First-principles data

compound	symmetry	case	functional	remark	result
Mo vacancy near the interface of amorphous SiO2 on monolayer MoS2	-	depth 3.1 Å in the MoS2 monolayer from interface 1, 6 S neighbours	HISS	one site in one model; one charge is only metastable; includes a wider rearrangement of the stack; the carrier is trapped on other atoms nearby; not converged with the cell's size; a broken-symmetry spin state; the same calculation in HSE06 missed its lab check	E(-2/-3) − Ev, 1L-MoS2 2.48 eV
unpassivated θ-TaN(0001), Ta-terminated	-	ordered monolayer of the amine C4H11N (R-NH2 → RNH2*, R = butyl), 5.38 molecules/nm², 2 per cell	optB88-vdW on rev-vdW-DF2 geometries	not checked against measurements; the uncoated surface has a lower, rebuilt form	monolayer formation energy per molecule from the uncoated substrate and the vapor (negative values favorable) -1.41 eV
MgZnSe2	P-4m2	Sn on Mg's site, an ordered alloy	r2SCAN+rVV10	-	unpaired-electron count n_unp at a net charge of +2 0.0; unpaired-electron count n_unp at a net charge of +1 1; unpaired-electron count n_unp at a net charge of 0 0.0; m_loc(Sn), q = +1, PAW-sphere projection 0.18 Bohr magnetons
reactant complex of the gas-phase ligand exchange Cu(P(CH3)3)(acac) + Zn(C2H5)2 → Cu(P(CH3)3)(C2H5) + Zn(C2H5)(acac)	-	singlet; acac: acetylacetonate	ωB97M-V//ωB97X-D3(BJ)	not checked against measurements	enthalpy relative to the separated reactants at 298 K -67.8 kJ/mol
the reaction SiH2Cl2* → SiH2Cl* + Cl* on Si-terminated Mo3Si(110) precovered with 8.9 Cl per nm²	-	1.35 nm² cell	rev-vdW-DF2	this method missed its lab check on clean surfaces' barriers; it may split as it lands; the layer rearranges into a higher form than its reference, and a lower one may exist; DFT didn't follow the whole path	energy barrier for the surface reaction from the adsorbed initial state 2.96 eV
the reaction RhH(CO)4* → Rh(CO)4* + H* on Rh(111) precovered with 7.9 O per nm²	-	1.01 nm² cell	harmonic transition-state theory on RPBE//rev-vdW-DF2	a ligand is bound by another atom than usual; the layer rearranges into a higher form than its reference, and a lower one may exist; an adsorbed state may be short-lived; it may split as it lands; the search may have missed a lower arrangement of the layer; the saddle is mainly another motion than the bond's breaking; may be too fast, as any rise to the separated fragments isn't counted; the reactant is unbound in this method, so this means little	log10(kf/s⁻¹) at 200 °C 12.7; log10(kf/s⁻¹) at 300 °C 13.0; log10(kf/s⁻¹) at 400 °C 13.1
4H-SiC	P63mc	N on C's site next to O on C's site, on the hexagonal site of C and the quasi-cubic site of C, net spin 1 μB at charge 0 and 0 μB at charge -1, in a metastable form at charge -1	DD-r2SCAN + one-dimensional multiphonon theory with HSE06 coupling	one charge is never the lowest (negative U); such values missed their lab check badly, and real capture can be far faster	direct NMP electron capture cross section, 300 K, charge state 0 4.7e-15 cm²
Cl/W(110) with 7.1 Cl per nm² added to the bare surface	-	one impact of a neutral 25 eV Ar atom, incident along the surface normal, on a trajectory passing 1.48 Å from the Cl atom 1.9 Å above the top and 0.57 Å from the W atom at the top, substrate at 0 K, depth measured down from the topmost host atom, negative above it	r2SCAN molecular dynamics	one trajectory, not a mean	kinetic energy of the projectile at t = 1.2 fs 25.01 eV; kinetic energy of the projectile at t = 7.1 fs 24.93 eV; kinetic energy of the projectile at t = 13 fs 24.19 eV; kinetic energy of the projectile at t = 19.2 fs 21.05 eV; kinetic energy of the projectile at t = 26 fs 15.12 eV; kinetic energy of the projectile at t = 34.1 fs 11.14 eV
a-Ga2O3	-	Ga atom (bonded to 5 O; 3.36 Å from the defect) at an O vacancy with one H 2.6 Å away (charge -1; as H on metal; the missing O was bonded to 4 Ga; the metals nearest to the vacant site are Ga at 1.5 Å, Ga at 1.8 Å, Ga at 2.3 Å, Ga at 2.3 Å and Ga at 3.3 Å)	r2SCAN meta-GGA	not checked against measurements; a learned potential made the glass; metals trap two of the electrons; without the cell's charged background, about 0.2 eV higher per unit of positive charge; with the core hole its sign may differ	initial-state chemical shift of the Ga 1s binding energy from its mean in the defect-free film -0.09 eV; Ga 1s BE shift (initial state only, same atom, defective minus pristine) -0.10 eV
the reactant complex of the gas-phase protolysis Nb(N(CH3)2)5 + CH3CH(CH3)OH → Nb(CH3CH(CH3)O)(N(CH3)2)4 + HN(CH3)2	-	singlet	PW6B95-D3(BJ)//ωB97X-D3(BJ)	not checked against measurements	enthalpy relative to the separated reactants at 298 K -29.1 kJ/mol
reaction MoCp2Cl2* → MoCpCl2* + (Cp)* on Mo(110) precovered with 9.1 CO per nm²	-	periodic surface cell of 1.75 square nanometres	RPBE//rev-vdW-DF2	an adsorbed state may be short-lived; the barrier may be far too high, as the path may not begin at the reactant's lowest pose; no saddle, and the path may rise further; the reactant is unbound in this method, so this means little	barrier along the proposed path, relative to the adsorbed reactant 0.75 eV
interstitial O near the a-HfO2/a-InGaZn4O7 interface	-	distance 0.1 Å into a-InGaZn4O7 from interface 2, bonding: 2 O (q = +2), 1 Ga + 1 Hf + 1 Zn (q = -2)	HISS	one site in one model; the same calculation in HSE06 missed its lab check	Hubbard U of the defect level, U_eff, with q = +1 as the middle charge state 1.21 eV; Hubbard U of the defect level, U_eff, with q = 0 as the middle charge state 0.89 eV
Ni(iPr-amd)2 adsorbed on Ni/Si-terminated NiSi(111) precovered with 3.9 I per nm²	-	1.54 nm² cell, iPr-amd: N,N'-diisopropylacetamidinate	RPBE//rev-vdW-DF2	the same calculation in rev-vdW-DF2 missed its lab check on clean surfaces	Ead (negative = bound) 0.53 eV
O vacancy close to the o-Hf0.5Zr0.5O2(100)/a-SiO2 heterointerface	-	5.0 Å into the amorphous SiO2 from interface 1, total charge 0, reaction: Si-Si + HF → Si-F + H-Si	r2SCAN+rVV10 + transition-state theory with a kT/h prefactor	one path at one site in one model; may include a change elsewhere in the stack; not checked against measurements	common logarithm of the forward rate coefficient in s⁻¹, with zero-point correction, at 125 °C -1.0; common logarithm of the forward rate coefficient in s⁻¹, with zero-point correction, at 400 °C 4.9; decadic logarithm of the ZPVE-corrected rate constant of the reverse reaction in s⁻¹ at 125 °C -24.7; decadic logarithm of the ZPVE-corrected rate constant of the reverse reaction in s⁻¹ at 400 °C -9.1
Au_4 on Si(111) terminated with 1 ML CH3, counted as one CH3 per top Si atom	-	most stable structure located, not reacted with the substrate	HSE06+D3(BJ)//r2SCAN+rVV10	the same calculation in r2SCAN+rVV10 missed its lab check; may include a change of the surface itself; an atom lies within the surface; includes the cost of raising sunken adatoms to the surface; the intact adatom is only metastable; rests on an intact structure that is metastable against reacting with the surface	Eb/n relative to isolated adatoms (positive = attractive) 1.32 eV
Sb5 cluster adsorbed on clean TaC(100)	-	most stable structure located, not reacted with the substrate	r2SCAN+rVV10	this method missed its lab check	Eb/n relative to isolated adatoms (positive = attractive) -0.27 eV; energy to remove one atom from the cluster as an isolated adatom -0.21 eV; Eb = (E_slab + n E_atom − E_cluster/slab)/n 3.10 eV; energy required to break up into separate 3- and 2-atom clusters on the surface 0.62 eV
hydroxylated wurtzite ZnO(0001), with 5.6 bridging OH per nm²	-	etch step *Zn + *OH + HF(g) + H2O(g) → *Zn-F + H2O(g) + H2O(g) (HF turning OH into H2O, with H2O as the proton's relay), 1.08 nm² cell	RPBE//r2SCAN+rVV10	not checked against measurements; other bonds change too; the polar slab has an unscreened field	E(separated products) − E(separated reactants) -0.41 eV; energy change on forming the adsorbed products from the separated reactants -1.91 eV
reaction Co(tmeda)Cl* + Al(CH3)3Cl* → Co(tmeda)(CH3)Cl* + Al(CH3)2Cl* on Co(0001)	-	tmeda: tetramethylethylenediamine	r2SCAN+rVV10//rev-vdW-DF2	the same calculation in rev-vdW-DF2 missed its lab check; a pose with a barely broken bond is lower; a bond is so stretched that an adsorbate may be little more than its pieces; its magnetic state may differ from rev-vdW-DF2's; the barrier may be far too high, as the path may not begin at the reactant's lowest pose; the path's real top is probably higher; only an estimate, as no saddle converged; a reactant or product has no intact minimum	activation energy Ea (reference: reactants adsorbed separately) 0.96 eV
reaction Ru(chd)(CO)3* → Ru(cyclo[CH2CHCHCHCHCH])(CO)3* + H* on Ru(10-15)	-	chd: 1,3-cyclohexadiene	optB88-vdW//rev-vdW-DF2	the same calculation in rev-vdW-DF2 missed its lab check; the barrier may be far too high, as the path may not begin at the reactant's lowest pose; it probably has a faster way to split	energy barrier for the surface reaction from the adsorbed initial state 1.37 eV
TiN(001)/m-HfO2(010)/TiN(001) stack with 3.7 extra O atoms per nm²	-	O atom (bonded to 1 Si at 1.69 Å and 3 Hf at 2.22 to 2.46 Å; bonded to the added Si; 4.3 Å into the monoclinic HfO2(010) from the electrode's outer plane) at Si on Hf's site (3.6 Å into the monoclinic HfO2(010) from the electrode's outer plane) in a stack	LAK ΔSCF on r2SCAN geometries	atoms' shifts narrowly missed their lab check; one small model of the interface; includes a wider rearrangement of the stack; the shift's zero is unsure by a few tenths of an eV	ΔEB(O 1s) with respect to the mean EB 3 to 5.5 Å from the metal in monoclinic HfO2(010) without the defect 1.31 eV
transformation of H2O2 plus SiCl(OH)2(NHSiH3) into SiH3(NH2) plus SiCl(OH)2(OOH) under aqueous conditions	-	solutes in molecular (undissociated) form, 1 M in pure water, implicit solvation only	DLPNO-CCSD(T)/CBS//B3LYP-D4 plus ωB97M-V/SMD solvation	checked against only a few measurements	reaction Gibbs energy ΔrG at 25 °C -5.3 kJ/mol
erbium-doped HfO2 in the polar Pca2_1 phase, Er on 6.25% of cation sites with compensating V_O on 1.56% of O sites	-	lattice-matched to the polar phase's (001) plane under 0% biaxial strain, own minimum-energy orientation, cation disorder from a single Hf30Er2O63 SQS	DFT-LDA	not checked against measurements; 4f levels left out	computed Eg (counting any defect levels) 3.37 eV
the reactant complex of the gas-phase abstraction Sn(CH3)4 + O → Sn(CH2)(CH3)3 + OH	-	triplet	ωB97X-D3(BJ)	-	entropy minus the summed entropies of the isolated reactants, all at 1 bar and 298 K -78.7 J/(mol K); Hirshfeld partial charge summed over the first reactant's atoms -0.04 e; Nα − Nβ on the first reactant fragment 0.04
H2 on TaSi2(10-12) with Si termination and an Cl precoverage of 5.2 per nm²	-	periodic surface cell of 1.53 square nanometres	rev-vdW-DF2	a rough estimate, and no saddle	adlayer penetration energy, referenced to the gas-phase molecule 0.16 eV
amorphous Ga-Zn oxide (Ga:Zn = 1:2)	-	Zn atom (bonded to 4 O; 2.57 Å from the defect) at interstitial H (charge -1; as a hydroxyl; nearest metals Zn at 2.5 Å, Zn at 2.6 Å, Ga at 2.7 Å, Zn at 2.7 Å and Ga at 2.7 Å)	r2SCAN meta-GGA	such values missed their lab check; a learned potential made the glass; metals trap two of the electrons, and in HSE06 such forms are almost never as stable as charge +1; includes a lasting rearrangement of the glass	C_Q (e²qQ/h) of ⁶⁷Zn -10.1 MHz; EFG asymmetry parameter η 0.49
fourth transition state in the aqueous cleavage of the Si-O bond of Si(NH2)2(OH)-OSiH3 (a cluster model of silicon oxynitride) by water (helped by NH3)	-	3 further explicit waters, etchant at 1 mol/L, associative path; at this point: 2 H transfers	ωB97M-V/SMD//B3LYP-D4	-	Wiberg bond order (WBO) of the silicon–oxygen bond to the leaving group 0.67; intrinsic atomic orbital (IAO) charge on the Si center 1.83 e; IAO charge on the leaving O -1.02 e
amorphous ternary oxide containing gallium and zinc in a mole ratio of 5 to 1	-	Ga atom (with a share of the trapped electrons; neighbours O at 1.92, 1.94 and 1.97 Å; nearest metal Ga at 2.48 Å; 1.56 Å from the defect) at an O vacancy with one H 2.9 Å away (charge -1; as H on metal; the missing O was bonded to 3 Ga; the metals nearest to the vacant site are Ga at 1.6 Å, Ga at 1.6 Å, Ga at 2.1 Å, Ga at 3.4 Å and Ga at 3.4 Å)	r2SCAN ΔSCF	not checked against measurements; a learned potential made the glass; metals trap two of the electrons; without the cell's charged background, about 0.2 eV higher per unit of positive charge	Ga 2p binding energy relative to the average for gallium in the defect-free film -0.57 eV
amorphous ternary oxide containing indium and gallium in a mole ratio of 1 to 5	-	Ga atom (bonded to 4 O; 3.12 Å from the defect) at an O vacancy (charge +2; the missing O was bonded to 4 Ga; nearest metals Ga at 2.2 Å, Ga at 2.3 Å, Ga at 3.1 Å, Ga at 3.1 Å and Ga at 3.1 Å)	r2SCAN meta-GGA	not checked against measurements; a learned potential made the glass; includes a lasting rearrangement of the glass; without the cell's charged background, about 0.2 eV higher per unit of positive charge; with the core hole its sign may differ	initial-state chemical shift of the Ga 1s binding energy from its mean in the defect-free film 0.37 eV; Ga 1s BE shift (initial state only, same atom, defective minus pristine) 0.18 eV
scission of surface-bound Al(CH3)F2 into surface-bound AlF2 and CH3 on Pt(111)	-	-	harmonic transition-state theory on optB88-vdW//rev-vdW-DF2	the same calculation in rev-vdW-DF2 missed its lab check on barriers; a bond is so stretched that an adsorbate may be little more than its pieces	log10(kf/s⁻¹) at 200 °C 12.0; log10(kf/s⁻¹) at 300 °C 12.1; log10(kf/s⁻¹) at 400 °C 12.2
a-In–Ga–Zn–O with cation ratio In:Ga:Zn = 5:1:6	-	In atom (bonded to 6 O; 2.72 Å from the defect) at interstitial H (charge +1; as a hydroxyl; nearest metals Zn at 2.4 Å, In at 2.5 Å, In at 2.6 Å, In at 2.7 Å and In at 3.0 Å)	r2SCAN meta-GGA	not checked against measurements; a learned potential made the glass; the structure isn't a minimum in HSE06; without the cell's charged background, about 0.2 eV higher per unit of positive charge; with the core hole its sign may differ	initial-state chemical shift of the In 1s binding energy from its mean in the defect-free film -0.21 eV; In 1s BE shift (initial state only, same atom, defective minus pristine) 0.20 eV
a-In2O3	-	In atom (bonded to 5 O; 2.60 Å from the defect) at an O vacancy holding two H (charge +2; as one H on metal and a hydroxyl; the missing O was bonded to 4 In; nearest metals In at 2.0 Å, In at 2.3 Å, In at 2.4 Å, In at 2.9 Å and In at 4.0 Å)	r2SCAN meta-GGA	not checked against measurements; a learned potential made the glass; without the cell's charged background, about 0.2 eV higher per unit of positive charge; with the core hole its sign may differ	initial-state chemical shift of the In 1s binding energy from its mean in the defect-free film 0.49 eV; In 1s BE shift (initial state only, same atom, defective minus pristine) 0.26 eV
MgO	Fm-3m	Co on Mg's site, charge +1	PBEsol (partly with r2SCAN force constants) + T-matrix	not checked against measurements; the defect's scattering is probably a little low; a charged defect's resonance can depend on the cell's size	lowest phonon scattering resonance frequency (sharp or broad) from phase-shift analysis 11 THz